First-principles data

- TiS2I2 in C2/m, No. 12, nanosheet, 2 layers: PBEsol+DMFT largest local d moment surviving at long times in the paramagnet 0.000 μB, instantaneous d-shell moment (maximum over sites) 1.452 μB
- MnGaGe in P4/nmm, No. 129, point defect Cu_Ga, 1 in 8: PBEsol+DMFT largest local d moment surviving at long times in the paramagnet 2.040 μB, instantaneous d-shell moment (maximum over sites) 2.642 μB
- IrNi8 in I4/mmm, No. 139: PBEsol+DMFT largest local d moment surviving at long times in the paramagnet 0.290 μB, instantaneous d-shell moment (maximum over sites) 1.051 μB
- Sc2Co3Al, (10-10) film, about 9 Å thick (on the ordered crystal's own axes), with Ir for the outermost Co: PBEsol+DMFT largest local d moment surviving at long times in the paramagnet 0.325 μB, instantaneous d-shell moment (maximum over sites) 1.444 μB, mass enhancement m*/m 1.376